Calculated properties

According to r2SCAN, Rh3CuAl2 in #123 has a mean atomic volume of 13.0 Å³ per atom.